Compound & Symmetry & Case & Functional & Remark & Result \\
\hline
WAg$_2$Ni & No. 123 & - & SOGGA & - & mean atomic volume 15 Å^3/atom \\
GaNbO$_4$ & No. 216 & +1.5% uniaxial deformation along [110], cell otherwise fixed & LAK & - & E$_{strain}$ 1.706 meV atom⁻¹; axial stress under uniaxial loading (tensile positive) 1.663 GPa \\
W3Ir5 & Amm2 & on the lattice of V3Ir5 & MACE-MPA-0 (machine-learned potential) & without LO-TO splitting & highest-frequency Γ mode without LO–TO splitting 214 cm-1 \\
HgZn3Se4 & R3m & - & Stillinger-Weber (force field) & without LO-TO splitting & highest-frequency Γ mode without LO–TO splitting 329 cm-1 \\
MoCo & No. 123 & (001) in-plane biaxial strain of +2%, no out-of-plane cell relaxation & r²SCAN & - & average nearest-neighbour interatomic distance 2.639 angstrom; shortest Mo–neighbor distance in the first coordination shell 2.639 angstrom; longest Mo bond length in the first coordination shell 2.678 angstrom \\
Ba$_2$AuO$_2$F & No. 166 & - & PBEsol & - & bulk modulus 47 GPa \\
CaPdAgZn & No. 160 & - & SOGGA & - & DOS near E$_F$ (about ±0.2 eV) 0.391 states/eV per atom; Fermi velocity averaged over the Fermi surface 8.216 10⁵ m/s \\
TiW$_3$CN$_3$ & No. 25 & - & PBEsol & - & enthalpy of formation -0.8 eV atom⁻¹ \\
GaAl$_3$Sb$_2$As$_2$ & No. 25 & - & PET-MAD-S 1.6 (machine-learned potential) & - & enthalpy of formation -0.4 eV atom⁻¹ \\
Be$_2$Mg$_2$STe$_3$ & No. 115 & - & MS0 & - & enthalpy of formation -0.7 eV atom⁻¹ \\
CaYPd$_2$ & No. 123 & - & r²SCAN & - & DOS near E$_F$ (about ±0.2 eV) 0.472 states/eV per atom; Fermi velocity averaged over the Fermi surface 6.189 10⁵ m/s \\
BaRuNiAs2 & I-4m2 & - & PBEsol & without LO-TO splitting & highest-frequency Γ mode without LO–TO splitting 285 cm-1 \\
KBiSe$_2$ & No. 160 & pressurized to 6 GPa & r2SCAN+D3(BJ)-ATM & - & average high-frequency dielectric constant 8.315; directionally averaged long-wavelength refractive index 2.884 \\
Cs2SrMg2S4 & C2/m & +1.6% biaxial strain in the (001) plane & HSE06 & without LO-TO splitting & highest-frequency Γ mode without LO–TO splitting 383 cm-1 \\
SrIn$_2$O$_4$ & No. 5 & - & LDA & doubtful: it includes the strain energy of another functional's geometry & enthalpy of formation -2.1 eV atom⁻¹ \\
LiNbO2 & P63/mmc & +2% biaxial strain in the (10-10) plane & PBEsol & without LO-TO splitting & highest-frequency Γ mode without LO–TO splitting 688 cm-1 \\
Cd2Hg2ZnS5 & I-4m2 & -1.5% biaxial strain in the (001) plane & PBEsol & - & E$_{strain}$ 1.809 meV atom⁻¹; average of the two in-plane principal stresses (tension taken as positive) -0.821 GPa \\
In2Ga2PAs3 & P3m1 & +2.4% uniaxial strain along [0001] & r2SCAN+rVV10+SOC & - & calculated band gap 0.0 eV \\
Ga$_4$C$_3$ & No. 166 & - & evGW0@PBEsol & - & calculated band gap 1.0 eV \\
GaAlN2 & P2/m & - & PBEsol & without LO-TO splitting & highest-frequency Γ mode without LO–TO splitting 720 cm-1 \\
PbHfO$_3$ & No. 11 & - & WC & doubtful: it includes the strain energy of another functional's geometry & enthalpy of formation -2.6 eV atom⁻¹ \\
Sc$_2$Se$_2$Te & No. 71 & (100) in-plane biaxial strain of +1.5%, no out-of-plane cell relaxation & HSE06 & - & calculated band gap 1.5 eV \\
PbSi$_3$ & No. 187 & - & r²SCAN & without LO-TO splitting & highest-frequency Γ mode without LO–TO splitting 453 cm-1 \\
Li2CaSi & F-43m & - & PBEsol & - & ν (Hill average) 0.297; longitudinal acoustic velocity (polycrystalline average) 5.840 km/s; polycrystalline transverse sound velocity 3.140 km/s; Debye temperature derived from elastic moduli 389.1 K \\
Ag$_3$AsSe$_4$ & No. 215 & - & BLYP & - & mean atomic volume 30 Å^3/atom \\
RbBeCl3 & Cmc21 & - & r2SCAN+D3(BJ) & - & static dielectric constant 5 \\
Pb3Sc4O9 & R-3 & - & r²SCAN & - & electron effective mass m* 0.42 m_0 \\
YSc$_5$N$_6$ & No. 164 & - & PET-MAD-S 1.6 (machine-learned potential) & - & enthalpy of formation -2.2 eV atom⁻¹ \\
GaO & No. 71 & - & r²SCAN & - & longest O bond length in the first coordination shell 2.081 angstrom \\
Sb$_2$S$_2$Se & No. 166 & - & rev-vdW-DF2 & - & mean atomic volume 25 Å^3/atom \\
downeyite (SeO$_2$) & - & under +1.5% shear between [110] and [001] & GW (G0W0 from r2SCAN) & - & calculated band gap 5.6 eV \\
TaNb$_5$S$_6$ & No. 162 & under biaxial strain of +3% in the (0001) plane & TM & doubtful & E$_{strain}$ 23.09 meV atom⁻¹ \\